Within PBEsol, wurtzite AlN with 8.33% Zn and 8.33% Sn on the cation sublattice (zero stress, one Al40Zn4Sn4N48 special quasirandom structure (SQS), single-domain) (remark: the same calculation in r2SCAN+rVV10 missed its lab check) is found to have a piezoelectric constant d33 of 6.8 pm/V, a piezoelectric constant d31 of -2.9 pm/V, a piezoelectric constant d15 of -3.9 pm/V and a piezoelectric constant d33,f of a clamped film (along c) of 4.92 pm/V.
the ligand dissociation Al(N(CH3)2)2Cl(ad) → Al(N(CH3)2)Cl(ad) + N(CH3)2(ad) on Al3Ti(110) (Al-terminated) was studied in harmonic transition-state theory on r2SCAN+rVV10//rev-vdW-DF2 (remark: the same calculation in rev-vdW-DF2 missed its lab check on barriers), where its log10 of the forward rate constant in s⁻¹ (200 °C) equals 3.9, its log10 of the forward rate constant in s⁻¹ (300 °C) equals 5.5, its log10 of the forward rate constant in s⁻¹ (400 °C) equals 6.7, its log10 of the backward rate constant in s⁻¹ (300 °C, per site at unit coverages) equals 4.9 and its log10 of the reaction probability per collision from the gas (300 °C) equals 0.0.
Within RPBE//r2SCAN+rVV10, the reaction Ti* + 4 F* + 2 Al(CH3)3(g) → Ti vacancy + TiF2(CH3)2(g) + 2 AlF(CH3)2(g) at a top Ti atom (originally bonded to 4 O and 2 F) on fluorinated anatase TiO2 (101) slab with 10.3 F atoms per square nanometre (A = 1.16 nm² per surface cell) (remark: r2SCAN+rVV10 missed its lab check on which materials etch) is found to have an overall reaction energy per atom removed of 1.37 eV.
A carbon interstitial in platinum dialuminide (PtAl2) [Fm-3m] was studied in RPBE (remark: not checked against measurements; a host atom left its site as it relaxed), where its formation energy relative to that of C's most stable site (extreme Pt-rich limit, where a native defect costs no energy) equals 0.13 eV, its formation energy relative to that of C's most stable site (extreme Al-rich limit, where a native defect costs no energy) equals 1.53 eV and its formation energy relative to that of C's most stable site (chemical potentials midway between their two extremes) equals 0.83 eV.
A Pt atom (bonded to 9 Pt at 2.71 to 3.12 Å and 1 Hf at 2.80 Å; 0.3 Å outside the electrode's outer plane) in a stack of monoclinic HfO2(010) between Pt(111) electrodes was studied in r2SCAN (remark: one small model of the interface), where its Bader charge of Pt (ground state) equals -0.34 e.
HfCl4 adsorbed on a full inhibitor layer of aniline (bound by aniline + OH* → C6H6N* + H2O; 3.9 per nm²) on amorphous Ta2O5 film surface with an areal OH density of 4.7/nm² (slab cell with a surface area of 1.27 nm²) was studied in transition-state theory on ωB97M-V//r2SCAN+rVV10 (remark: not checked against measurements; one patch of a glass that a learned potential made; the slab has a lower form; with estimated vibrations), where its Arrhenius activation energy of molecular desorption (250 °C) equals 0.68 eV, its log10 of the rate constant of molecular desorption in s⁻¹ (150 °C) equals 9.4, its log10 of the rate constant of molecular desorption in s⁻¹ (250 °C) equals 11.0 and its log10 of the rate constant of molecular desorption in s⁻¹ (350 °C) equals 12.0.
An In atom (bonded to 5 O at 2.02 to 2.21 Å) in amorphous InGaZnO4 quenched at 3 K/ps (quenched, defect-free, sample ID 4) was studied in LAK on r2SCAN geometries (remark: such values missed their lab check, which had only other elements; a learned potential made the glass), where its quadrupole coupling C_Q of ¹¹⁵In equals -262 MHz.
A molybdenum interstitial in α-quartz germanium dioxide was studied in HSE06, where its distance from the Mo atom to its nearest neighbour, O (charge +6) equals 1.72 Å, its distance from the Mo atom to its nearest neighbour, O (charge +5) equals 1.78 Å, its distance from the Mo atom to its nearest neighbour, O (charge +4) equals 1.84 Å, its distance from the Mo atom to its nearest neighbour, O (charge +3) equals 1.75 Å, its distance from the Mo atom to its nearest neighbour, O (charge +1) equals 1.65 Å and its distance from the Mo atom to its nearest neighbour, O (charge 0) equals 1.94 Å.
Within ωB97M-V//r2SCAN+rVV10 with a CCSD(T) cluster correction, the etch step (*N)SiF3 + *Si-F → *N-*Si + SiF4(g), where the two that stay were already bonded before the step (SiF4 leaving, with a neighbour's F; once the site has reacted with 2 HF) on β-Si3N4(0001) with 6.0 F and 6.0 NH per nm² (1.50 nm² cell) (remark: r2SCAN+rVV10 missed its lab check on desorption) is found to have a reaction energy (to the separated products) of 3.18 eV.
Within PBE0-D3(BJ) on r2SCAN+rVV10 geometries, one H2O molecule in organosilicate glass (SiCOH) with CH2 as a quarter of its bridges (modelled as Si32C16O48H32) (remark: not checked against measurements; the glass is a bond-switching model) is found to have a barrier to permeation (highest point of the easiest path through the glass, relative to the free gas, median over 5 cells) of 0.08 eV and a barrier to diffusion (highest point of the easiest path through the glass, relative to the lowest site, median over 5 cells) of 0.55 eV.
Within rev-vdW-DF2//r2SCAN+rVV10, the reaction O-Si(nPr)(OMe)2* + H → O-Si(OMe)2* + C3H8 (ligand's removal by a hydrogen atom; following O-H* + Si(nPr)(OMe)3 → O-Si(nPr)(OMe)2* + MeOH; the grafted Si is bonded to one O of the surface) on low-cristobalite SiO2(101) with 4.9 single silanol groups per square nanometre (lateral cell area of 1.63 nm²) (remark: not checked against measurements) is found to have an adsorption energy before reaction (negative if bound) of -0.03 eV, a reaction energy (from the separated reactants to the separated products) of -0.55 eV, a reaction energy (from the separated reactants to the adsorbed products, before desorption) of -0.82 eV and a desorption energy of the gaseous product of 0.27 eV.
Within r2SCAN+rVV10, the band of the bend of OH bonded to two In (one mode per cell) at the reacting site before the step O-H* + SiMe3(NMe2) → O-SiMe3* + HNMe2 on hydroxylated bixbyite-type In2O3(111) (3.4 bridging OH nm⁻²) (A_cell = 1.8 nm²) (remark: such values missed their lab check in r2SCAN+rVV10) is found to have a harmonic wavenumber of 756 cm-1 and a harmonic wavenumber with D in place of H of 566 cm-1.
A surface Mo atom (bonded to 3 N; 2.2 Å below the surface's top heavy atom; one of 16 alike) of adsorbate-free β-Mo2N(001) was studied in PBEsol ΔSCF on r2SCAN+rVV10 geometries (remark: its lab check passed, but had no case like this), where its core-level Mo 3d5/2 binding-energy shift (relative to the substrate's own line) equals -0.23 eV.
polar orthorhombic (Pca21) Hf0.5Zr0.5O2 with Sr on 3.12% of the cation sites and compensating vacancies on 1.56% of the O sites ((111) film at -2% biaxial strain, one quasi-random Zr16Hf15SrO63 cell, single domain, axis 1 the long one and 3 along the polarization as counted from fluorite) was studied in r2SCAN (remark: not checked against measurements), where its piezoelectric constant e33 equals -1.77 C/m², its piezoelectric constant e31 equals -1.33 C/m², its piezoelectric constant e32 equals -1.88 C/m², its piezoelectric constant e15 equals -0.19 C/m² and its piezoelectric constant e24 equals 0.66 C/m².
an isolated pair of neutral Li and I atoms (lowest electronic state found, relative to the separate atoms) was studied in scalar-relativistic ωB97M-V (remark: not checked against measurements), where its interaction energy (1.4 Å apart) equals 7.557 eV, its interaction energy (1.5 Å apart) equals 4.113 eV, its interaction energy (1.6 Å apart) equals 1.583 eV, its interaction energy (1.8 Å apart) equals -1.540 eV and its interaction energy (2 Å apart) equals -3.037 eV.
The etch step (*Si)SiF3 → *SiF + SiF2(g) (SiF2 leaving; once the site has reacted with 2 F2) on F-covered Si(110) with one adatom bound to each topmost Si (1.25 nm² slab model) was studied in RPBE//r2SCAN+rVV10 (remark: r2SCAN+rVV10 missed its lab check on barriers), where its activation barrier equals 1.33 eV.